Computed values

SrCd5Se6 (strontium cadmium selenide) (space group C2/m, no. 12)
functional: HSE12
calculated smallest valence-to-conduction band gap at the same k-point: 1.904 eV

CaB2GeO6 (space group R-3, no. 148)
functional: MN12-SX
calculated smallest valence-to-conduction band gap at the same k-point: 6.780 eV

Cs2BaPb2Te4 (cesium barium lead telluride) (space group C2/m, no. 12)
functional: DFT-LDA
calculated smallest valence-to-conduction band gap at the same k-point: 0.771 eV

orpiment (As2S3) (space group P21/c), +1% biaxial strain in the (010) plane
functional: r2SCAN0
calculated smallest valence-to-conduction band gap at the same k-point: 3.903 eV
observed: unstrained As2S3 (phase not stated): smallest direct gap = 2.9 eV (single crystal, optical absorption and reflectivity)

LaCoC2 (lanthanum cobalt carbide) (space group P41, no. 76)
functional: hybrid DFT (HSE06)
calculated smallest valence-to-conduction band gap at the same k-point: 0.619 eV

ScBiS3 (scandium bismuth sulfide) (space group R3c, no. 161), -1% equibiaxial strain in (0001)
functional: hybrid DFT (HSE06)
calculated smallest valence-to-conduction band gap at the same k-point: 2.438 eV
E_strain: 1.825 meV per atom
direction-averaged in-plane stress σip (positive for tension): -1.124 GPa

zinc(II) bromide (space group P-3m1, no. 164)
functional: DD-RSH-CAM
calculated smallest valence-to-conduction band gap at the same k-point: 5.460 eV

selenious anhydride (space group Pmc21, no. 26), under an applied pressure of 1 GPa
functional: TASK
calculated smallest valence-to-conduction band gap at the same k-point: 5.028 eV

Cs3NaSe4 (cesium sodium selenide) (space group Immm, no. 71), cell parameters taken from Cs3NaTe4
functional: DFT (r2SCAN)
calculated smallest valence-to-conduction band gap at the same k-point: 1.146 eV

Ba2SrI6 (barium strontium iodide) (space group P-62m, no. 189), +1.6% [11-20] uniaxial strain, lateral dimensions fixed
functional: AK13
calculated smallest valence-to-conduction band gap at the same k-point: 4.656 eV

Sr2HfPtO6 (strontium hafnium platinum oxide) (space group C2/m, no. 12), under an applied pressure of 5 GPa
functional: DFT (PBEsol)
calculated smallest valence-to-conduction band gap at the same k-point: 1.888 eV

caesium uranate (space group I4/mmm, no. 139), +2.25% equibiaxial strain in (001)
functional: PBE0+SOC
calculated smallest valence-to-conduction band gap at the same k-point: 4.208 eV

Sn4H8N2S2 (space group C2/c)
functional: hybrid DFT (HSE06)
calculated smallest valence-to-conduction band gap at the same k-point: 2.836 eV

C4H7I2NS2 (space group Cc, no. 9), ε_[010] = +0.8%, uniaxial
functional: hybrid DFT (HSE06)
calculated smallest valence-to-conduction band gap at the same k-point: 3.251 eV

Ti2N2O (space group C2/m, no. 12), cell parameters taken from Zr2N2O
functional: DFT (PBEsol)
calculated smallest valence-to-conduction band gap at the same k-point: 1.331 eV

Zr3TiS4Se4 (space group P3m1, no. 156), ε_[1-100] = -1%, uniaxial
functional: HSEsol
calculated smallest valence-to-conduction band gap at the same k-point: 0.860 eV

AlSeCl (space group Pmmn, no. 59), under an applied pressure of 1.5 GPa
functional: DD-r2SCANH
calculated smallest valence-to-conduction band gap at the same k-point: 2.880 eV

LaAlS3 (lanthanum aluminum sulfide) (space group R-3c, no. 167), ε_[1-100] = -1.5%, uniaxial
functional: DFT (PBEsol)
calculated smallest valence-to-conduction band gap at the same k-point: 1.283 eV

C4H5N3O5 (space group P-1, no. 2), -1.2% equibiaxial strain in (001)
functional: r2SCAN+D3(BJ)
calculated smallest valence-to-conduction band gap at the same k-point: 2.848 eV

Li2TiF6 (space group P42/mnm), +2.4% biaxial strain in the (100) plane, other dimensions held
functional: evGW0@r2SCAN
calculated smallest valence-to-conduction band gap at the same k-point: 9.578 eV

AsSe2 (space group C2/m, no. 12)
functional: rev-vdW-DF2
calculated smallest valence-to-conduction band gap at the same k-point: 0.862 eV

MgZnSe2 (magnesium zinc selenide) (space group I-42d, no. 122)
functional: hybrid DFT (HSE06)
calculated smallest valence-to-conduction band gap at the same k-point: 3.057 eV

Ag4Al3GaTe8 (silver aluminum gallium telluride) (space group Cm, no. 8), ε_[001] = -3%, uniaxial
functional: hybrid DFT (HSE06)
remark: doubtful
calculated smallest valence-to-conduction band gap at the same k-point: 0.468 eV

Sr3Ta2O8 (space group R-3m), +2% uniaxial strain along [1-100]
functional: HSE06@PBE
remark: doubtful: the cells may differ in a second way, such as a distortion that only some of them made, so their differences needn't come from the stated change
calculated smallest valence-to-conduction band gap at the same k-point: 5.803 eV